CoNi3Pd4 (C2/m)
functional: r2SCAN
magnetization: 0.68 T
electron spin polarisation at ε_F: -73 %

Rb2EuP2O7 (C2/c)
functional: r2SCAN
magnetization: 0.42 T

Na4BaCu3F12 (Im-3)
functional: r2SCAN
magnetization: 0.14 T

Ra2SrPaO6 (C2/m)
functional: r2SCAN
magnetization: 0.063 T
electron spin polarisation at ε_F: -100 %

La4AlSnO (Cmcm)
functional: r2SCAN
magnetization: 0.033 T
electron spin polarisation at ε_F: 38 %

Ti2MnGe2 (P4/mbm)
functional: r2SCAN
magnetization: 0.33 T
electron spin polarisation at ε_F: 4 %

AmICl (Pnma)
functional: r²SCAN+rVV10
magnetization: 0.93 T

Sc2H (Pna21)
functional: r2SCAN
magnetization: 0.065 T
electron spin polarisation at ε_F: -6 %

RbGdBeF6 (P21/m)
functional: r2SCAN
magnetization: 0.64 T

Y7Au2S2 (Imm2)
functional: r2SCAN
magnetization: 0.13 T
electron spin polarisation at ε_F: 25 %

Co4MnSe8 (F-43m)
functional: r2SCAN
magnetization: 0.14 T
electron spin polarisation at ε_F: 100 %

KNpF6 (R-3m)
functional: r²SCAN+U
magnetization: 0.11 T

Tl3UI2F6 (C2/m)
functional: r²SCAN+U
magnetization: 0.031 T

Fe2Al (Cmcm)
functional: r2SCAN
magnetization: 1.56 T
electron spin polarisation at ε_F: -29 %

V2Ni9Sn (P4/mmm)
functional: r2SCAN
magnetization: 0.13 T
electron spin polarisation at ε_F: 67 %

ScMn2Ni9 (P4/mmm)
functional: r2SCAN
magnetization: 0.96 T
electron spin polarisation at ε_F: -13 %

Ce2NiO2Se2 (P-4m2)
functional: r2SCAN
magnetization: 0.008 T
electron spin polarisation at ε_F: 81 %

HgMn4Br8 (R-3m)
functional: r²SCAN+U+rVV10
magnetization: 0.51 T

Eu2Co2O2SeS (P3m1)
functional: r2SCAN
magnetization: 0.65 T
electron spin polarisation at ε_F: 100 %

Hf7P4 (C2/m)
functional: r2SCAN
magnetization: 0.027 T
electron spin polarisation at ε_F: 11 %

Ni3CoF8 (C222)
functional: r²SCAN+U
magnetization: 0.39 T

HfFe3P2 (C2/m)
functional: r2SCAN
magnetization: 0.059 T
electron spin polarisation at ε_F: -37 %

Rb4AgU3S8 (R-3m)
functional: r²SCAN+rVV10
magnetization: 0.19 T
electron spin polarisation at ε_F: 100 %

Y2Co2Ni15 (R-3m)
functional: r2SCAN
magnetization: 0.56 T
electron spin polarisation at ε_F: -71 %